Computed values

1. C at the N site near the GaN(0001) interface with Al₂O₃ on top, 1.5 Å from the Al₂O₃/Ga-face GaN(0001) interface (interface 1), on the GaN side: TASK (remark: one site in one model; a metastable level in HSE06; includes a wider rearrangement of the stack; its depth differs with its charge; the same calculation in HSE06 missed its lab check) defect transition level (+3/+2) above E_V of GaN 0.42 eV
2. a Ga vacancy near the interface of HfO2 on GaN(0001), 6.1 Å into the GaN from interface 1, the Ga face, (0001), of GaN against HfO2, at a site bonded to 4 N: HSE06 (remark: one site in one model; not converged with the cell's size; an unsure charge correction; this method missed its lab check) defect transition level (-1/-2) above E_V of GaN 1.53 eV, trap depth below the GaN conduction band edge, -1/-2 transition 1.68 eV, Fermi level above the amorphous HfO₂ VBM at which charge states -1 and -2 have equal formation energy 2.64 eV, E_CBM(a-HfO₂) − ε(-1/-2) 2.91 eV, defect transition level (-2/-3) above E_V of GaN 1.65 eV, trap depth below the GaN conduction band edge, -2/-3 transition 1.56 eV
3. S_N substitutional at a three-Ga-backed N dangling-bond site near a Si₃N₄/polar-face GaN interface, 1.0 Å from the Si₃N₄/N-face GaN(0001̄) interface (interface 2), on the GaN side: TASK (remark: one site in one model; a metastable level in HSE06; the carrier is trapped on other atoms nearby; the same calculation in HSE06 missed its lab check) defect transition level (+1/0) above E_V of GaN 0.38 eV
4. a Ga vacancy with added H near the interface of SiO2 on the polar faces of GaN, 3.3 Å into the GaN from interface 1, the Ga face, (0001), of GaN against SiO2: r2SCAN (remark: one site in one model; the same calculation in HSE06 missed its lab check) defect transition level (0/-1) above E_V of GaN 0.54 eV, defect transition level (-1/-2) above E_V of GaN 1.21 eV
5. V_N–F complex near the pseudomorphic Al₀.₂₅Ga₀.₇₅N/GaN(0001) interface, 1.6 Å into the Al0.25Ga0.75N from interface 2, the N face, (000-1), of GaN against Al0.25Ga0.75N: HSE06 (remark: one site in one model; a metastable level; this method missed its lab check) defect transition level (+2/+1) above E_V of GaN 2.77 eV, defect transition level (+1/0) above E_V of GaN 2.33 eV
6. V_O + 2H defect close to the Al₂SiO₅/GaN(0001) interface, 0.8 Å inside the a-Al₂SiO₅ layer, measured from interface 1 with the Ga-face (0001) of GaN: r2SCAN (remark: one site in one model; the passivant doesn't stay bonded at the defect; its depth differs with its charge; the same calculation in HSE06 missed its lab check) defect transition level (+4/+2) above E_V of GaN 0.64 eV